- amorphous InGaZnO4 quenched at 3 K/ps, Ga atom (bonded to 4 O; 3.41 Å from the defect) at interstitial H (charge -1; as H on metal; nearest metals Ga at 1.6 Å, Zn at 2.0 Å, Zn at 2.4 Å, Ga at 3.1 Å and Zn at 3.1 Å): HSE06 on r²SCAN geometries (remark: such values missed their lab check; a learned potential made the glass; usually not the lowest form at this charge) quadrupole coupling C_Q of ⁷¹Ga -14.7 MHz